Computed values

Within LAK on r2SCAN geometries, an In atom (with a share of the trapped electrons; neighbours O at 2.10, 2.17, 2.20 and 2.34 Å; nearest metal In at 2.80 Å; 3.9 Å from the defect) at interstitial H (charge -1; as a hydroxyl; nearest metals Zn at 2.5 Å, In at 2.7 Å, Ga at 2.9 Å, In at 3.0 Å and In at 3.0 Å) in a-InGaZnO4 model prepared by cooling at 270 K/ps (remark: such values missed their lab check, which had only other elements; a learned potential made the glass; it may ionize in a larger cell; metals trap two of the electrons, and in HSE06 such forms are almost never as stable as charge +1) is found to have a quadrupole coupling C_Q of ¹¹⁵In of 321 MHz and a field-gradient asymmetry η of 0.84.